Calculations on TaNiIr$_{2}$ (space group P4/mmm) with r2SCAN meta-GGA yield a lightness (L*) of 82, a redness (a*) of 1, a b* of -3 and a C* of 3. Calculations on BaNi3Ge2 (space group P63/mmc) with r2SCAN meta-GGA yield a lightness (L*) of 73, a redness (a*) of 3, a b* of 7 and a C* of 8. With r2SCAN meta-GGA, we obtain for Ba$_{3}$Pd$_{2}$Zn$_{4}$ (space group C2/m) a lightness (L*) of 80, a redness (a*) of -1, a b* of 9 and a C* of 9. Calculations on ScPd4Sn (space group C2/m) with r2SCAN meta-GGA yield a lightness (L*) of 77, a redness (a*) of 4, a b* of 7 and a C* of 8. With r²SCAN+rVV10, we obtain for Y$_{5}$Se$_{5}$S$_{2}$ (space group C2/m) a lightness (L*) of 50, a redness (a*) of -1, a b* of -9 and a C* of 9. Calculations on Hf3InCN (space group P-3m1) with r2SCAN meta-GGA yield a lightness (L*) of 78, a redness (a*) of -1, a b* of 4 and a C* of 5. With r2SCAN meta-GGA, we obtain for TaWB2 (space group Pmc21) a lightness (L*) of 76, a redness (a*) of 3, a b* of 3 and a C* of 4. With r2SCAN meta-GGA, we obtain for Fe$_{3}$Ni$_{4}$ (space group Immm) a lightness (L*) of 83, a redness (a*) of -1, a b* of 3 and a C* of 3. Calculations on MnCrN2 (space group P63/mmc) with r2SCAN meta-GGA yield a lightness (L*) of 72, a redness (a*) of 1, a b* of -1 and a C* of 1. With r2SCAN meta-GGA, we obtain for PdZn$_{5}$ (space group Cmmm) a lightness (L*) of 87, a redness (a*) of 1, a b* of 3 and a C* of 3. With r2SCAN meta-GGA, we obtain for TmPt$_{2}$B (space group P6$_{2}$22) a lightness (L*) of 76, a redness (a*) of -4, a b* of 6 and a C* of 7. With r2SCAN meta-GGA, we obtain for ZnGaSn (space group F$\bar{4}$3m) a lightness (L*) of 94, a redness (a*) of -1, a b* of 2 and a C* of 2. Calculations on Ca$_{3}$Pt$_{3}$In (space group Cmcm) with r2SCAN meta-GGA yield a lightness (L*) of 74, a redness (a*) of 6, a b* of 6 and a C* of 9. With r2SCAN meta-GGA, we obtain for YPd$_{7}$As$_{2}$ (space group I4/mmm) a lightness (L*) of 79, a redness (a*) of 0.00, a b* of 5 and a C* of 5. With r2SCAN meta-GGA, we obtain for CaMgAuZn (space group F$\bar{4}$3m) a lightness (L*) of 94, a redness (a*) of -2, a b* of 9 and a C* of 10. Calculations on MoNi$_{6}$Zn (space group Pmm2) with r2SCAN meta-GGA yield a lightness (L*) of 85, a redness (a*) of 1, a b* of 1 and a C* of 1. With r2SCAN meta-GGA, we obtain for LaMg$_{5}$In$_{7}$ (space group Imm2) a lightness (L*) of 89, a redness (a*) of 0.00, a b* of -1 and a C* of 1. With r2SCAN meta-GGA, we obtain for Ca$_{2}$CuZn (space group Amm2) a lightness (L*) of 86, a redness (a*) of -3, a b* of 3 and a C* of 4. With r2SCAN meta-GGA, we obtain for Pd8Si2S (space group C2/m) a lightness (L*) of 78, a redness (a*) of 1, a b* of 3 and a C* of 3. Calculations on ZrNiRhPt (space group Pmmm) with r2SCAN meta-GGA yield a lightness (L*) of 82, a redness (a*) of -3, a b* of -2 and a C* of 4. With r2SCAN meta-GGA, we obtain for ScCo$_{3}$GeC (space group P6/mmm) a lightness (L*) of 76, a redness (a*) of 5, a b* of 0.00 and a C* of 5. Calculations on Pt$_{3}$Ag (space group P4/mmm) with r2SCAN meta-GGA yield a lightness (L*) of 87, a redness (a*) of 0.00, a b* of 5 and a C* of 5. Calculations on Sc$_{2}$InN (space group Cmcm) with r2SCAN meta-GGA yield a lightness (L*) of 72, a redness (a*) of 2, a b* of 0.00 and a C* of 2. Calculations on In3Ga3Sn8 (space group Immm) with r2SCAN meta-GGA yield a lightness (L*) of 93, a redness (a*) of 1, a b* of 0.00 and a C* of 1. Calculations on Sc$_{3}$Au$_{2}$Sn$_{3}$ (space group P$\bar{6}$2m) with r2SCAN meta-GGA yield a lightness (L*) of 78, a redness (a*) of 4, a b* of 1 and a C* of 5. Calculations on Y$_{4}$RuIr$_{2}$ (space group R$\bar{3}$m) with r2SCAN meta-GGA yield a lightness (L*) of 73, a redness (a*) of 1, a b* of 5 and a C* of 5. With r2SCAN meta-GGA, we obtain for Ba$_{2}$Ag$_{3}$Sn (space group Fmmm) a lightness (L*) of 82, a redness (a*) of -3, a b* of 15 and a C* of 15. Calculations on BaPt$_{5}$Sn$_{2}$ (space group Immm) with r2SCAN meta-GGA yield a lightness (L*) of 83, a redness (a*) of -3, a b* of 7 and a C* of 8. With r2SCAN meta-GGA, we obtain for CuAgAu4 (space group Cmmm) a lightness (L*) of 85, a redness (a*) of 5, a b* of 11 and a C* of 12. With r2SCAN meta-GGA, we obtain for Ti$_{3}$Rh (space group Pm$\bar{3}$n) a lightness (L*) of 84, a redness (a*) of -2, a b* of 13 and a C* of 14. With r2SCAN meta-GGA, we obtain for AgAl$_{4}$ (space group I4/mmm) a lightness (L*) of 93, a redness (a*) of 0.00, a b* of -3 and a C* of 3. With r2SCAN meta-GGA, we obtain for Mg$_{4}$Pd$_{3}$As (space group R$\bar{3}$m) a lightness (L*) of 84, a redness (a*) of -2, a b* of 4 and a C* of 5.